Simulation summary

Formula, Case, Theory, Remark, VBM depth below vacuum [eV]
ordered Cd₀.₅Hg₀.₅Br₂, "2D slab, cell parameters taken from CdHgCl₄", PBE, -, 6.88
GaS, "sheet, +3.6% biaxial strain in its plane", PBE, -, 6.06
Hf3S5Te, sheet, MS2, -, 6.10
Ga2SeS, sheet, PBEsol, doubtful, 6.15
WS₂, 2D slab, PBE0@PBE, -, 6.28
ZrPtS₂Se₂, "2D slab, biaxially strained in plane by +0.8%", r²SCAN, doubtful, 6.23
ordered W₀.₅Mo₀.₅Te₂, 2D slab, rSCAN, -, 4.95
HfTiS₂Se₂, "2D slab, uniaxial strain of +2.4% parallel to the shortest primitive vector, no Poisson relaxation", r²SCAN, -, 5.89
ordered Zn₀.₇₅Cd₀.₂₅Br₂, "2D slab, cell parameters taken from Zn₃CoBr₈", r²SCAN, -, 7.28
WMoS4, "sheet, on the lattice of WMoSe4", PBEsol, -, 5.60
GeS, 2D slab, revPBE, -, 5.04
BiSb₃Se₆, 2D slab, PBEsol, -, 5.50
Bi₅SbTe₉, "2D slab, biaxially strained in plane by +1%", r2SCAN+rVV10, -, 5.48
CaHgCl₄, 2D slab, rSCAN, -, 8.11
Bi₂Te₃, "2D slab, uniaxial strain of +3% parallel to the shortest primitive vector, no Poisson relaxation", HSE06@PBE, -, 5.67
BiIn2SbTe6, sheet, SCAN, -, 5.33
MoO₃, "2D slab, biaxially strained in plane by -2%", r²SCAN, -, 8.78
GeSe, "sheet, +2.4% uniaxial strain along a shortest lattice vector", PBEsol, -, 4.39
BiSbS₃, 2D slab, PBEsol, doubtful, 6.09
Hf₂TiS₃Se₃, "2D slab, biaxially strained in plane by +2%", SCAN, doubtful, 6.16
WMoSe3Te, "sheet, +1.5% uniaxial strain along a shortest lattice vector, other dimensions held", PBE, doubtful, 5.27
Sb₂Se₂Te, "2D slab, ε_yy = +2.25%, other strain components zero, y in-plane and ⊥ shortest lattice vector", r²SCAN, -, 5.70
GeCrTe₃, "2D slab, biaxially strained in plane by +1.2%", PBE, -, 5.10
GaTe, sheet, r²SCAN, -, 5.50
Ge₃S₂Se₄, 2D slab, r2SCAN+rVV10, doubtful, 5.68
Pt3S3Te2Se, "sheet, +2% biaxial strain in its plane", LDA, doubtful, 5.23
CdSeMoO6, "sheet, +3% biaxial strain in its plane", r²SCAN, -, 8.85
HfPtS₄, 2D slab, RPBE, -, 6.16
Hf₂ZrTiS₈, 2D slab, PBE, -, 6.28
HfS₂, 2D slab, PBE, -, 6.40
WSeTe, "sheet, +1% uniaxial strain along a shortest lattice vector, other dimensions held", PBEsol, -, 4.87
MoSeTe, 2D slab, r²SCAN, doubtful, 5.74